Li₂CuAs [P6₃/mmc, #194] by r2SCAN+SOC (remark: The undoped crystal's own electrons and holes change the coefficient by 10 μV/K or more up to 10²¹ per cm³ at 300 K, up to 10²¹ at 600 K and up to 10²¹ at 900 K, and the second set's often at heavier doping and lower temperature too. Those values hang on the overlap, and on giving electrons and holes the same relaxation time. r2SCAN can close a real gap. HSE06 gives these bands no gap) => undoped Seebeck coefficient (a, 300 K) 32 μV/K, undoped Seebeck coefficient (a, 600 K) 50 μV/K, undoped Seebeck coefficient (a, 900 K) 59 μV/K, undoped Seebeck coefficient (c, 300 K) -19 μV/K, undoped Seebeck coefficient (c, 600 K) -38 μV/K, undoped Seebeck coefficient (c, 900 K) -54 μV/K
KY₂CuS₄ [Cmcm, #63] by r²SCAN => rms displacement at 298 K (Cu, a) 0.113 Å, rms displacement at 298 K (Cu, b) 0.115 Å, rms displacement at 298 K (Cu, c) 0.100 Å, rms displacement at 298 K (S, a) 0.085 Å, rms displacement at 298 K (S, b) 0.093 Å, rms displacement at 298 K (S, c) 0.097 Å
rhombohedral barium bismuth oxide, XPS O 1s signal, reference: IrO2, in space group 136 by r²SCAN => binding energy from the valence band top 528.46 eV, binding energy shift -1.54 eV, initial state part of the shift -2.17 eV, screening part of the shift 0.63 eV
wurtzite BAs [P63mc] by r²SCAN (remark: signs depend on the cell's orientation) => electrons' part of the Pockels coefficient (r33) 0.45 pm/V, electrons' part of the Pockels coefficient (r13) -0.25 pm/V, electrons' part of the Pockels coefficient (r51) -0.23 pm/V